DFT results

We ran MACE-MPA-0 (machine-learned potential) on TeSe3O [P1] and found that its Voigt–Reuss–Hill shear modulus is 4.50 GPa, its E_Hill is 11.71 GPa, its isotropic Poisson ratio (VRH) is 0.302, its longitudinal wave velocity of the polycrystalline aggregate is 1.895 km s⁻¹, its polycrystalline shear wave velocity is 1.008 km s⁻¹ and its Debye temperature from elastic constants is 109.7 K.